Calculated properties

In2SrS4 (space group #97); DFT-PBEsol; threshold energy for strong absorption (10 per micrometer): 3.010 eV; R at 589 nm: 23.63 %; refractive index at a wavelength of 589 nm: 2.892; imaginary refractive index (589 nm): 0.001; refractive index at a wavelength of 193 nm: 2.017; imaginary refractive index (193 nm): 2.273
HgGeTe (space group #156), neutral Ge vacancy defect, relative to the pure elements, supercell of 27 atoms; DFT-r2SCAN; E_f: 0.30 eV
Ni4Au3 (space group I4/mmm), (100) surface, 6.9 Å film; DFT-PBEsol; total magnetic moment per atom: 0.36 μB/atom
Hf2Sb(001) (space group #139), 18.9 Å thick film; DFT-r2SCAN; surface energy σ: 2.51 J/m^2
Zn2LaBaSi2 (space group #164), Cd atom occupying a Zn lattice site, 1 out of 8; DFT-PBEsol; substitution energy: 0.35 eV
WVB4 (space group #47); DFT-r2SCAN; DOS within ~0.4 eV of EF: 0.448 states/eV per atom; formation energy referenced to the P6/mmm phases of VB2 and WB2: -9.517 meV atom⁻¹
ordered Mg0.125Cd0.875Te (space group #42); DFT-HSE06; calculated widest gap in the density of states around EF: 1.744 eV; calculated HOMO-LUMO gap: 1.744 eV
Ga3AlN2As2 (space group P3m1); DFT-PBEsol; unit-cell edge length a: 3.544 Å; c-axis lattice parameter: 12.02 Å
antifluorite K2Po(111), 4.8 Å thick film; HSE12; calculated direct band gap: 2.607 eV
SnPSe3 (space group P21/c), S substituting for Se (site 2 of 3), 1 in 24; r²SCAN+rVV10 (remark: doubtful: it includes the strain energy of another functional's geometry); substitution energy: -0.30 eV
LuHCl, O atom occupying a H lattice site in a sheet, 1 out of 8; r²SCAN+rVV10 (remark: doubtful); substitution energy: -5.14 eV
Ti6BP2 (space group #189); DFT-PBEsol; C33: 282.5 GPa; C44: 130.7 GPa; Poisson's ratio (Voigt–Reuss–Hill average): 0.222; longitudinal wave velocity of the polycrystalline aggregate: 8.270 km/s; transverse sound velocity vt of the polycrystalline aggregate: 4.943 km/s; Debye temperature (elastic): 682.0 K
Pt3SnS4Se4 (space group #164); rVV10; E_f: -0.37 eV atom⁻¹
PtMg4Si2(11-20) (space group #166), 11.0 Å thick film; DFT-HSE06 (remark: doubtful: it includes the strain energy of another functional's geometry); surface energy σ: 0.94 J/m^2
In3Ir (space group #63); optPBE-vdW (remark: doubtful: it includes the strain energy of another functional's geometry); E_f: -0.11 eV atom⁻¹
Ti2ZnGa (space group P4/mmm), neutral Zn vacancy, 32-atom cell, from the pure elements; DFT-r2SCAN; E_f: 2.04 eV